Calculated properties

the reaction CCCHCHCC* → CCCHCCC* + H* on Al/Ir-terminated IrAl(110) was studied in harmonic transition-state theory on RPBE//rev-vdW-DF2 (remark: a much lower path may exist), where its log10 of the forward rate constant in s⁻¹ (200 °C) equals -7.9, its log10 of the forward rate constant in s⁻¹ (300 °C) equals -4.1, its log10 of the forward rate constant in s⁻¹ (400 °C) equals -1.3 and its log10 of the backward rate constant in s⁻¹ (300 °C, per site at unit coverages) equals 1.5. the reaction W(N(CH3)2)2* → W(CH3NCH2)(N(CH3)2)* + H* on W(110) was studied in harmonic transition-state theory on r2SCAN+rVV10//rev-vdW-DF2 (remark: the same calculation in rev-vdW-DF2 missed its lab check on barriers), where its log10 of the forward rate constant in s⁻¹ (200 °C) equals 4.2, its log10 of the forward rate constant in s⁻¹ (300 °C) equals 5.7, its log10 of the forward rate constant in s⁻¹ (400 °C) equals 6.8 and its log10 of the backward rate constant in s⁻¹ (300 °C, per site at unit coverages) equals -3.3. the reaction star-C4* → CCC* + C* on Si-terminated NiSi2(111) (star-C4: three bare carbon atoms around a fourth) was studied in harmonic transition-state theory on optB88-vdW//rev-vdW-DF2 (remark: the same calculation in rev-vdW-DF2 missed its lab check on barriers; the surface itself rearranges; the barrier may be far too high, as the path may not begin at the reactant's lowest pose), where its log10 of the forward rate constant in s⁻¹ (200 °C) equals 4.7, its log10 of the forward rate constant in s⁻¹ (300 °C) equals 6.4, its log10 of the forward rate constant in s⁻¹ (400 °C) equals 7.5 and its log10 of the backward rate constant in s⁻¹ (300 °C, per site at unit coverages) equals 0.0. the reaction Ir(EtCp)(cod)* → Ir(cod)* + (EtCp)* on Ir(111) precovered with 3.7 NH per nm² (1.61 nm² cell, cod: 1,5-cyclooctadiene) was studied in harmonic transition-state theory on rev-vdW-DF2 (remark: this method missed its lab check on clean surfaces' barriers; the search may have missed a lower arrangement of the layer; the saddle is mainly another motion than the bond's breaking; may be too fast, as any rise to the separated fragments isn't counted), where its log10 of the forward rate constant in s⁻¹ (200 °C) equals -0.8, its log10 of the forward rate constant in s⁻¹ (300 °C) equals 1.6 and its log10 of the forward rate constant in s⁻¹ (400 °C) equals 3.4. the reaction SiH2F* → SiHF* + H* on Si-terminated PtSi(011) (axes b < a < c) was studied in harmonic transition-state theory on RPBE//rev-vdW-DF2, where its log10 of the forward rate constant in s⁻¹ (200 °C) equals 5.4, its log10 of the forward rate constant in s⁻¹ (300 °C) equals 6.5, its log10 of the forward rate constant in s⁻¹ (400 °C) equals 7.3 and its log10 of the backward rate constant in s⁻¹ (300 °C, per site at unit coverages) equals 5.2. the reaction AlH(Cp)* → AlH* + (Cp)* on Al/Co-terminated CoAl(110) was studied in harmonic transition-state theory on optB88-vdW//rev-vdW-DF2 (remark: the same calculation in rev-vdW-DF2 missed its lab check on barriers), where its log10 of the forward rate constant in s⁻¹ (200 °C) equals 6.6, its log10 of the forward rate constant in s⁻¹ (300 °C) equals 7.8, its log10 of the forward rate constant in s⁻¹ (400 °C) equals 8.7 and its log10 of the backward rate constant in s⁻¹ (300 °C, per site at unit coverages) equals 8.3. Within harmonic transition-state theory on rev-vdW-DF2, SiHBr₂* → SiHBr* + Br* on the Si-terminated tetragonal MoSi₂(112) surface (remark: this method missed its lab check on barriers; the saddle is mainly another motion than the bond's breaking) is found to have a log10 of the forward rate constant in s⁻¹ (200 °C) of 10.9, a log10 of the forward rate constant in s⁻¹ (300 °C) of 11.2, a log10 of the forward rate constant in s⁻¹ (400 °C) of 11.3 and a log10 of the backward rate constant in s⁻¹ (300 °C, per site at unit coverages) of 7.2. Within harmonic transition-state theory on r2SCAN+rVV10//rev-vdW-DF2, the reaction CHNH2* → NH2* + CH* on Si/Ti-terminated C54-TiSi2(131) (axes a < b < c) (remark: the same calculation in rev-vdW-DF2 missed its lab check on barriers) is found to have a log10 of the forward rate constant in s⁻¹ (200 °C) of 5.2, a log10 of the forward rate constant in s⁻¹ (300 °C) of 6.7, a log10 of the forward rate constant in s⁻¹ (400 °C) of 7.7 and a log10 of the backward rate constant in s⁻¹ (300 °C, per site at unit coverages) of -1.2. MoOBr* → MoBr* + O* on Mo(110) was studied in harmonic transition-state theory on optB88-vdW//rev-vdW-DF2 (remark: the same calculation in rev-vdW-DF2 missed its lab check on barriers; further bonds break past the saddle), where its log10 of the forward rate constant in s⁻¹ (200 °C) equals 8.6, its log10 of the forward rate constant in s⁻¹ (300 °C) equals 9.3, its log10 of the forward rate constant in s⁻¹ (400 °C) equals 9.8 and its log10 of the backward rate constant in s⁻¹ (300 °C, per site at unit coverages) equals 8.5. AlH(CH₃)₂Cl* → Al(CH₃)₂Cl* + H* on the Al-terminated Al₃Ta(110) surface was studied in harmonic transition-state theory on r2SCAN+rVV10//rev-vdW-DF2 (remark: the same calculation in rev-vdW-DF2 missed its lab check on barriers), where its log10 of the forward rate constant in s⁻¹ (200 °C) equals 5.1, its log10 of the forward rate constant in s⁻¹ (300 °C) equals 6.3, its log10 of the forward rate constant in s⁻¹ (400 °C) equals 7.1 and its log10 of the backward rate constant in s⁻¹ (300 °C, per site at unit coverages) equals 6.3. Within harmonic transition-state theory on optB88-vdW//rev-vdW-DF2, the reaction NH3* + I* → NH2* + HI* on N-terminated ε-TaN(10-11) (remark: the same calculation in rev-vdW-DF2 missed its lab check on barriers) is found to have a log10 of the forward rate constant in s⁻¹ (200 °C, per site at unit coverages) of -10.0, a log10 of the forward rate constant in s⁻¹ (300 °C, per site at unit coverages) of -6.1, a log10 of the forward rate constant in s⁻¹ (400 °C, per site at unit coverages) of -3.3 and a log10 of the backward rate constant in s⁻¹ (300 °C, per site at unit coverages) of 4.3. Within harmonic transition-state theory on r2SCAN+rVV10//rev-vdW-DF2, the acac-release step SiHOC(CH₃)(CHC(CH₃)(O))* ⟶ acac* + SiH* at the Cu(111) surface (acac: acetylacetonate) (remark: the same calculation in rev-vdW-DF2 missed its lab check on barriers) is found to have a log10 of the forward rate constant in s⁻¹ (200 °C) of 5.8, a log10 of the forward rate constant in s⁻¹ (300 °C) of 7.0, a log10 of the forward rate constant in s⁻¹ (400 °C) of 7.9 and a log10 of the backward rate constant in s⁻¹ (300 °C, per site at unit coverages) of 9.7. CHC* → CH* + C* on Si-terminated CoSi₂(111) was studied in harmonic transition-state theory on optB88-vdW//rev-vdW-DF2 (remark: the same calculation in rev-vdW-DF2 missed its lab check on barriers), where its log10 of the forward rate constant in s⁻¹ (200 °C) equals -7.3, its log10 of the forward rate constant in s⁻¹ (300 °C) equals -3.7 and its log10 of the forward rate constant in s⁻¹ (400 °C) equals -1.2. Within harmonic transition-state theory on r2SCAN+rVV10//rev-vdW-DF2, SiF₂* → SiF* + F* on Ru/Si-terminated RuSi(110) with the CsCl structure (remark: the same calculation in rev-vdW-DF2 missed its lab check on barriers; no saddle, and the path may rise further) is found to have a log10 of the forward rate constant in s⁻¹ (200 °C) of 2.5, a log10 of the forward rate constant in s⁻¹ (300 °C) of 4.3, a log10 of the forward rate constant in s⁻¹ (400 °C) of 5.5, a log10 of the backward rate constant in s⁻¹ (300 °C, per site at unit coverages) of 11.7 and a log10 of the reaction probability per collision from the gas (300 °C) of 0.0. Within harmonic transition-state theory on r2SCAN+rVV10//rev-vdW-DF2, *MoNI + *H → *MoN + *HI over Mo/N-terminated β-phase Mo₂N(001) (remark: the same calculation in rev-vdW-DF2 missed its lab check on barriers; only an estimate, as no saddle converged) is found to have a log10 of the forward rate constant in s⁻¹ (200 °C, per site at unit coverages) of -16.1, a log10 of the forward rate constant in s⁻¹ (300 °C, per site at unit coverages) of -11.0, a log10 of the forward rate constant in s⁻¹ (400 °C, per site at unit coverages) of -7.5 and a log10 of the backward rate constant in s⁻¹ (300 °C, per site at unit coverages) of 12.4. Within harmonic transition-state theory on r2SCAN+rVV10//rev-vdW-DF2, the reaction Cu(iPr-amd)* + H* → Cu* + HiPr-amd* on Al-terminated θ-CuAl2(001) (HiPr-amd: N,N'-diisopropylacetamidine, iPr-amd: N,N'-diisopropylacetamidinate) (remark: the same calculation in rev-vdW-DF2 missed its lab check on barriers; the saddle is only one stage's, and another may be higher; DFT didn't follow the whole path) is found to have a log10 of the forward rate constant in s⁻¹ (200 °C, per site at unit coverages) of -1.5, a log10 of the forward rate constant in s⁻¹ (300 °C, per site at unit coverages) of 1.0 and a log10 of the forward rate constant in s⁻¹ (400 °C, per site at unit coverages) of 2.8. the reaction Al(CH3)Br* → AlBr* + CH3* on Al/Sc-terminated Al3Sc(111) was studied in harmonic transition-state theory on rev-vdW-DF2 (remark: this method missed its lab check on barriers), where its log10 of the forward rate constant in s⁻¹ (200 °C) equals -0.1, its log10 of the forward rate constant in s⁻¹ (300 °C) equals 2.0, its log10 of the forward rate constant in s⁻¹ (400 °C) equals 3.5 and its log10 of the backward rate constant in s⁻¹ (300 °C, per site at unit coverages) equals 6.1. the reaction SiBrCl3* → SiCl3* + Br* on Si-terminated TiSi(210) (axes b < c < a) was studied in harmonic transition-state theory on optB88-vdW//rev-vdW-DF2 (remark: the same calculation in rev-vdW-DF2 missed its lab check on barriers), where its log10 of the forward rate constant in s⁻¹ (200 °C) equals 9.4, its log10 of the forward rate constant in s⁻¹ (300 °C) equals 9.9, its log10 of the forward rate constant in s⁻¹ (400 °C) equals 10.3, its log10 of the backward rate constant in s⁻¹ (300 °C, per site at unit coverages) equals -5.7 and its log10 of the reaction probability per collision from the gas (300 °C) equals -0.5. the reaction SiF* + H* → HF* + Si* on Si-terminated Mo₅Si₃(110) was studied in harmonic transition-state theory on rev-vdW-DF2 (remark: this method missed its lab check on barriers), where its log10 of the forward rate constant in s⁻¹ (200 °C, per site at unit coverages) equals -12.3, its log10 of the forward rate constant in s⁻¹ (300 °C, per site at unit coverages) equals -7.8, its log10 of the forward rate constant in s⁻¹ (400 °C, per site at unit coverages) equals -4.7 and its log10 of the backward rate constant in s⁻¹ (300 °C, per site at unit coverages) equals 8.3. SiCl₂OH* → SiClOH* + Cl* on the Si-terminated tetragonal WSi₂(112) surface was studied in harmonic transition-state theory on optB88-vdW//rev-vdW-DF2 (remark: the same calculation in rev-vdW-DF2 missed its lab check on barriers; the saddle is mainly another motion than the bond's breaking), where its log10 of the forward rate constant in s⁻¹ (200 °C) equals 9.6, its log10 of the forward rate constant in s⁻¹ (300 °C) equals 10.1, its log10 of the forward rate constant in s⁻¹ (400 °C) equals 10.5 and its log10 of the backward rate constant in s⁻¹ (300 °C, per site at unit coverages) equals 6.9. the surface reaction CHCC_ads → CH_ads + C2_ads at the Co/Si-terminated (100) surface of CoSi was studied in harmonic transition-state theory on r2SCAN+rVV10//rev-vdW-DF2 (remark: the same calculation in rev-vdW-DF2 missed its lab check on barriers; the slab's lower magnetic state isn't used), where its log10 of the forward rate constant in s⁻¹ (200 °C) equals -3.2, its log10 of the forward rate constant in s⁻¹ (300 °C) equals -0.4, its log10 of the forward rate constant in s⁻¹ (400 °C) equals 1.7 and its log10 of the backward rate constant in s⁻¹ (300 °C, per site at unit coverages) equals 2.0. Within harmonic transition-state theory on r2SCAN+rVV10//rev-vdW-DF2, the reaction TiCpCl2* + AlH3Cl* → TiHCpCl2* + AlH2Cl* on Al-terminated γ-TiAl(110) (remark: the same calculation in rev-vdW-DF2 missed its lab check on barriers; the energy of spin polarization is rev-vdW-DF2's; a bond is so stretched that an adsorbate may be little more than its pieces; the barrier may be far too high, as the path may not begin at the reactant's lowest pose; the slab's lower magnetic state isn't used; further bonds break past the saddle) is found to have a log10 of the forward rate constant in s⁻¹ (200 °C, per site at unit coverages) of 8.9, a log10 of the forward rate constant in s⁻¹ (300 °C, per site at unit coverages) of 9.5 and a log10 of the forward rate constant in s⁻¹ (400 °C, per site at unit coverages) of 10.0. Within harmonic transition-state theory on optB88-vdW//rev-vdW-DF2, the reaction CHCHCHCCH* → CHCCH* + C2H2* on Si-terminated TaSi2(10-12) (remark: the same calculation in rev-vdW-DF2 missed its lab check on barriers) is found to have a log10 of the forward rate constant in s⁻¹ (200 °C) of 2.2, a log10 of the forward rate constant in s⁻¹ (300 °C) of 4.0 and a log10 of the forward rate constant in s⁻¹ (400 °C) of 5.2. the reaction Ru(C6H6)(chd)* → Ru(chd)* + C6H6* on Al-terminated RuAl(100) (chd: 1,3-cyclohexadiene) was studied in harmonic transition-state theory on RPBE//rev-vdW-DF2 (remark: only an estimate, as no saddle converged; the reactant is unbound in this method, so this means little), where its log10 of the forward rate constant in s⁻¹ (200 °C) equals -3.7, its log10 of the forward rate constant in s⁻¹ (300 °C) equals -0.8 and its log10 of the forward rate constant in s⁻¹ (400 °C) equals 1.2.